Simulation summary

hexagonal SiO2 in P6222, hexagonal by DFT (LDA) -> energy relative to the C2/c structure 48.25 meV/atom